crystal	symmetry	system	method	remark	result
cobalt platinum silicide CoPtSi2	-	(010) slab, ~12 Å thick, indexed on the ordered crystal's axes, outermost Pt replaced by Pd	r2SCAN	-	WF 4.3 eV
FeCo3	P-6m2	(11-20) surface, 6.1 Å film	EAM (force field)	-	surface energy σ 2.2 J m⁻²
Re7B3	P63mc	neutral Re vacancy (site 3 of 3), 40-atom cell	r2SCAN	-	greatest distance moved by any host atom 0.245 Å
AlGa5As4Sb2	P1	-	PBE	-	B0 55 GPa
CuGa2SiN4	P-6m2	neutral Si vacancy, 32-atom cell	PBE+D3	doubtful	D(E) averaged from about 0.4 eV below to about 0.4 eV above EF 0.386 states/eV per atom
Pt2SSe3	Pm	-	rev-vdW-DF2	-	D(E) averaged from about 0.2 eV below to about 0.2 eV above EF 0.194 states/eV per atom
Sc2Pt3Si2	Pbam	-	vdW-DF-cx	-	D(E) averaged from about 0.4 eV below to about 0.4 eV above EF 0.235 states/eV per atom
indium scandium gallium oxide In2ScGaO6	R3	-	MACE-MPA-0 (machine-learned potential)	-	Hill shear modulus 70.48 GPa; VRH Young's modulus 184.9 GPa; maximum phonon frequency at Γ (simulation cell) 612.4 cm⁻¹; alloy formation enthalpy from the R3c parent compounds InScO3 and InGaO3 8.341 meV/atom; νH 0.312; isotropic aggregate VP 6.510 km/s